Simulation summary

Calculations on Nb on Ga's site in wurtzite GaN (P63mc) (charge +2, no free-carrier scattering, 1e20 defects/cm³, averaged over directions) with PBEsol (partly with r2SCAN force constants) + T-matrix and Boltzmann transport (remark: the same calculation in r2SCAN missed its lab check on dopants that give free carriers; the defect's scattering is probably a little low; from a small supercell, whose images affect the defect strongly) yield a LTC at 300 K with the defect modelled solely by changes in interatomic force constants of 149 W m⁻¹ K⁻¹. With HSE06 (partly with r2SCAN force constants) + T-matrix and Boltzmann transport, we obtain for Ta on Al's site in wurtzite AlN (P63mc) (charge +2, no free-carrier scattering, 1e20 defects/cm³, averaged over directions) (remark: the same calculation in r2SCAN missed its lab check on dopants that give free carriers) a lattice thermal conductivity κ_L at 300 K in the mass-only approximation for defect scattering of 122 W m⁻¹ K⁻¹. Calculations on F on O's site in alpha-Al2O3 (R-3c) (charge +1, no free-carrier scattering, 1e20 defects/cm³, averaged over directions) with PBEsol (partly with r2SCAN force constants) + T-matrix and Boltzmann transport (remark: the same calculation in r2SCAN missed its lab check on dopants that give free carriers; the defect's scattering is probably a little low) yield a lattice thermal conductivity at 300 K with a boundary scattering length of 20 nm of 11.9 W m⁻¹ K⁻¹, a lattice thermal conductivity at 300 K with a boundary scattering length of 100 nm of 19.7 W m⁻¹ K⁻¹ and a lattice thermal conductivity at 300 K with a boundary scattering length of 1000 nm of 29.0 W m⁻¹ K⁻¹. Calculations on germanium replacing gallium in gallium antimonide (charge state +1, free-carrier scattering neglected) with PBEsol (partly with r2SCAN force constants) + T-matrix and Boltzmann transport (remark: the same calculation in r2SCAN missed its lab check on dopants that give free carriers; the defect's scattering is probably a little low; the change in the bonds probably reaches beyond the atoms calculated; the host's gap nearly or wholly closes in this functional) yield a lattice contribution to the thermal conductivity at 300 K with 1 × 10¹⁷ defects per cm³ of 29.9 W m⁻¹ K⁻¹, a 300 K lattice thermal conductivity at a defect density of 1E18 cm-3 of 29.9 W m⁻¹ K⁻¹, a κ_lat(300 K) at a defect concentration of 1×10¹⁹ cm⁻³ of 29.7 W m⁻¹ K⁻¹, a phonon thermal conductivity at 300 K and a defect density of 1 × 10²⁰ cm⁻³ of 28.1 W m⁻¹ K⁻¹ and a lattice thermal conductivity at 300 K for a defect concentration of 1 × 10²¹ cm⁻³ of 21.0 W m⁻¹ K⁻¹. With PBEsol (partly with r2SCAN force constants) + T-matrix and Boltzmann transport, we obtain for lithium replacing silicon in 4H-silicon carbide (P6_3mc) (polytype 4H, cubic (k) Si site, charge state -3, N_def = 1E20 cm^-3, carrier scattering of phonons omitted) (remark: the same calculation in r2SCAN missed its lab check on dopants that give free carriers; the defect's scattering is probably a little low) an in-plane (⊥ c) lattice thermal conductivity at 300 K of 278 W m⁻¹ K⁻¹ and a lattice thermal conductivity along the c axis at 300 K of 240 W m⁻¹ K⁻¹. Calculations on a substitutional vanadium atom in diamond (carbon) (net charge: -1, unpaired electrons: 2, free-carrier scattering omitted) with PBEsol (partly with r2SCAN force constants) + T-matrix and Boltzmann transport (remark: the same calculation in r2SCAN missed its lab check on dopants that give free carriers; leaves out scattering by the defect's spin or reorientation; rough, as it's largely extrapolated to long waves; from a small supercell, whose images affect the defect strongly) yield a lattice thermal conductivity at 300 K for a defect concentration of 1 × 10²¹ cm⁻³ of 163 W m⁻¹ K⁻¹. With PBEsol (partly with r2SCAN force constants) + T-matrix and Boltzmann transport, we obtain for a substitutional tantalum atom in silicon (1E20 defects/cm3 of charge +1, Ta relaxes away from the ideal site, phonon scattering by carriers not included) (remark: the same calculation in r2SCAN missed its lab check on dopants that give free carriers; from a small supercell, whose images affect the defect strongly) a lattice thermal conductivity at 300 K with a boundary scattering length of 20 nm of 9.61 W m⁻¹ K⁻¹, a lattice thermal conductivity at 300 K with a boundary scattering length of 100 nm of 15.0 W m⁻¹ K⁻¹ and a lattice thermal conductivity at 300 K with a boundary scattering length of 1000 nm of 20.2 W m⁻¹ K⁻¹. With r2SCAN + T-matrix and Boltzmann transport, we obtain for carbon replacing aluminum in aluminum arsenide (neutral charge state with 1 unpaired electron) (remark: this method missed its lab check; leaves out scattering by the defect's spin or reorientation; the change in the bonds probably reaches beyond the atoms calculated) a lattice contribution to the thermal conductivity at 300 K with 1 × 10¹⁷ defects per cm³ of 100 W m⁻¹ K⁻¹, a 300 K lattice thermal conductivity at a defect density of 1E18 cm-3 of 99.2 W m⁻¹ K⁻¹, a κ_lat(300 K) at a defect concentration of 1×10¹⁹ cm⁻³ of 89.4 W m⁻¹ K⁻¹, a phonon thermal conductivity at 300 K and a defect density of 1 × 10²⁰ cm⁻³ of 52.4 W m⁻¹ K⁻¹ and a lattice thermal conductivity at 300 K for a defect concentration of 1 × 10²¹ cm⁻³ of 19.1 W m⁻¹ K⁻¹. With PBEsol (partly with r2SCAN force constants) + T-matrix and Boltzmann transport, we obtain for interstitial C in zinc-blende BP (F-43m) (charge +1, 1 unpaired electron, no free-carrier scattering, 1e20 defects/cm³) (remark: the same calculation in r2SCAN missed its lab check on dopants that give free carriers; leaves out scattering by the defect's spin or reorientation; from a small supercell, whose images affect the defect strongly) a lattice thermal conductivity at 300 K with a boundary scattering length of 20 nm of 26.0 W m⁻¹ K⁻¹, a lattice thermal conductivity at 300 K with a boundary scattering length of 100 nm of 56.1 W m⁻¹ K⁻¹ and a lattice thermal conductivity at 300 K with a boundary scattering length of 1000 nm of 95.9 W m⁻¹ K⁻¹. With PBEsol (partly with r2SCAN force constants) + T-matrix and Boltzmann transport, we obtain for hydrogen replacing oxygen in monoclinic gallium oxide (O site with CN = 3 (two neighbors are tetrahedral Ga), charge state +1, carrier scattering omitted, defect density 1E20/cm3, direction-averaged) (remark: the same calculation in r2SCAN missed its lab check on dopants that give free carriers) a lattice thermal conductivity κ_L at 300 K in the mass-only approximation for defect scattering of 16.8 W m⁻¹ K⁻¹. With PBEsol (partly with r2SCAN force constants) + T-matrix and Boltzmann transport, we obtain for fluorine replacing nitrogen in c-boron nitride (charge state +2, free-carrier scattering neglected) (remark: the same calculation in r2SCAN missed its lab check on dopants that give free carriers; the defect's scattering is probably a little low) a lattice contribution to the thermal conductivity at 300 K with 1 × 10¹⁷ defects per cm³ of 867 W m⁻¹ K⁻¹, a 300 K lattice thermal conductivity at a defect density of 1E18 cm-3 of 852 W m⁻¹ K⁻¹, a κ_lat(300 K) at a defect concentration of 1×10¹⁹ cm⁻³ of 756 W m⁻¹ K⁻¹, a phonon thermal conductivity at 300 K and a defect density of 1 × 10²⁰ cm⁻³ of 443 W m⁻¹ K⁻¹ and a lattice thermal conductivity at 300 K for a defect concentration of 1 × 10²¹ cm⁻³ of 158 W m⁻¹ K⁻¹. Calculations on interstitial Mg in ZnInGaO4 (R3m) (ordered model, charge +2, no free-carrier scattering, 1e20 defects/cm³, averaged over directions) with r2SCAN + T-matrix and Boltzmann transport (remark: this method missed its lab check on dopants that give free carriers; the defect's scattering is probably a little low; the real, disordered material conducts heat much less well) yield a phonon thermal conductivity at 300 K including only the defect's force-constant perturbation and not its mass of 19.5 W m⁻¹ K⁻¹. With HSE06 (partly with r2SCAN force constants) + T-matrix and Boltzmann transport, we obtain for silicon replacing arsenic in indium arsenide (N_defect = 1e20 cm^-3, charge state -1, free-carrier scattering omitted) (remark: the same calculation in r2SCAN missed its lab check on dopants that give free carriers; the defect's scattering is probably a little low) a lattice thermal conductivity at 300 K with a boundary scattering length of 20 nm of 3.26 W m⁻¹ K⁻¹, a lattice thermal conductivity at 300 K with a boundary scattering length of 100 nm of 7.27 W m⁻¹ K⁻¹ and a lattice thermal conductivity at 300 K with a boundary scattering length of 1000 nm of 15.4 W m⁻¹ K⁻¹. Calculations on fluorine replacing oxygen in m-hafnium oxide (threefold-coordinated O site, +1 charge state, free-carrier scattering neglected, defect concentration 1×10²⁰ cm⁻³, directionally averaged) with PBEsol (partly with r2SCAN force constants) + T-matrix and Boltzmann transport (remark: the same calculation in r2SCAN missed its lab check on dopants that give free carriers; the defect's scattering is probably a little low; the host's anharmonic force constants fit less well than usual) yield a LTC at 300 K with the defect modelled solely by changes in interatomic force constants of 12.7 W m⁻¹ K⁻¹. With HSE06 (partly with r2SCAN force constants) + T-matrix and Boltzmann transport, we obtain for In on Si's site in zinc-blende GeSi (F-43m) (ordered model, charge -1, no free-carrier scattering, 1e20 defects/cm³) (remark: the same calculation in r2SCAN missed its lab check on dopants that give free carriers; the real, disordered material conducts heat much less well) a lattice thermal conductivity κ_L at 300 K in the mass-only approximation for defect scattering of 63.1 W m⁻¹ K⁻¹ and a LTC at 300 K with the defect modelled solely by changes in interatomic force constants of 84.0 W m⁻¹ K⁻¹. With HSE06 (partly with r2SCAN force constants) + T-matrix and Boltzmann transport, we obtain for arsenic replacing zinc in zinc oxide (N_defect = 1e20 cm^-3, charge state +1, free-carrier scattering omitted) (remark: the same calculation in r2SCAN missed its lab check on dopants that give free carriers; the defect's scattering is probably a little low) an in-plane (⊥ c) lattice thermal conductivity at 300 K of 25.4 W m⁻¹ K⁻¹ and a lattice thermal conductivity along the c axis at 300 K of 26.8 W m⁻¹ K⁻¹. With HSE06 (partly with r2SCAN force constants) + T-matrix and Boltzmann transport, we obtain for oxygen replacing phosphorus in zinc-blende aluminum phosphide (F-43m) (charge state -1, off-center O, free-carrier scattering neglected) (remark: the same calculation in r2SCAN missed its lab check on dopants that give free carriers; the defect's scattering is probably a little low) a lattice contribution to the thermal conductivity at 300 K with 1 × 10¹⁷ defects per cm³ of 105 W m⁻¹ K⁻¹, a 300 K lattice thermal conductivity at a defect density of 1E18 cm-3 of 104 W m⁻¹ K⁻¹, a κ_lat(300 K) at a defect concentration of 1×10¹⁹ cm⁻³ of 90.6 W m⁻¹ K⁻¹, a phonon thermal conductivity at 300 K and a defect density of 1 × 10²⁰ cm⁻³ of 48.4 W m⁻¹ K⁻¹ and a lattice thermal conductivity at 300 K for a defect concentration of 1 × 10²¹ cm⁻³ of 17.3 W m⁻¹ K⁻¹. With PBEsol (partly with r2SCAN force constants) + T-matrix and Boltzmann transport, we obtain for zirconium replacing silicon in β-silicon nitride (P6_3/m) (defect charge q = 0, orientation-averaged) (remark: the same calculation in r2SCAN missed its lab check; may not be converged in the phonon mesh; rough, as it's largely extrapolated to long waves; this method makes the pure crystal's conductivity far too high) a lattice thermal conductivity at 300 K for a defect concentration of 1 × 10²¹ cm⁻³ of 19.9 W m⁻¹ K⁻¹. With PBEsol (partly with r2SCAN force constants) + T-matrix and Boltzmann transport, we obtain for boron at an interstitial site in indium phosphide (N_defect = 1e20 cm^-3, charge state +1, free-carrier scattering omitted) (remark: the same calculation in r2SCAN missed its lab check on dopants that give free carriers; the defect's scattering is probably a little low) a lattice thermal conductivity at 300 K with a boundary scattering length of 20 nm of 3.33 W m⁻¹ K⁻¹, a lattice thermal conductivity at 300 K with a boundary scattering length of 100 nm of 6.19 W m⁻¹ K⁻¹ and a lattice thermal conductivity at 300 K with a boundary scattering length of 1000 nm of 10.3 W m⁻¹ K⁻¹. Calculations on oxygen vacancies in rutile tin dioxide (P4_2/mnm) (defect charge q = 0, orientation-averaged) with HSE06 (partly with r2SCAN force constants) + T-matrix and Boltzmann transport (remark: the same calculation in r2SCAN missed its lab check; a lower structure may have been missed; this charge state may not be the stable one) yield a lattice contribution to the thermal conductivity at 300 K with 1 × 10¹⁷ defects per cm³ of 47.7 W m⁻¹ K⁻¹, a 300 K lattice thermal conductivity at a defect density of 1E18 cm-3 of 47.1 W m⁻¹ K⁻¹, a κ_lat(300 K) at a defect concentration of 1×10¹⁹ cm⁻³ of 43.1 W m⁻¹ K⁻¹, a phonon thermal conductivity at 300 K and a defect density of 1 × 10²⁰ cm⁻³ of 28.6 W m⁻¹ K⁻¹ and a lattice thermal conductivity at 300 K for a defect concentration of 1 × 10²¹ cm⁻³ of 11.4 W m⁻¹ K⁻¹. With r2SCAN + T-matrix and Boltzmann transport, we obtain for Ca on Mg's site in MgO (Fm-3m) (neutral, 1e20 defects/cm³) (remark: this method missed its lab check) a lattice thermal conductivity κ_L at 300 K in the mass-only approximation for defect scattering of 50.3 W m⁻¹ K⁻¹ and a LTC at 300 K with the defect modelled solely by changes in interatomic force constants of 48.6 W m⁻¹ K⁻¹. With r2SCAN + T-matrix and Boltzmann transport, we obtain for hafnium replacing indium in bixbyite indium oxide (In(C2) site, q = +1, without phonon-carrier scattering, n_def = 1e20 cm⁻³) (remark: this method missed its lab check on dopants that give free carriers; the defect's scattering is probably a little low) a LTC at 300 K with the defect modelled solely by changes in interatomic force constants of 13.2 W m⁻¹ K⁻¹.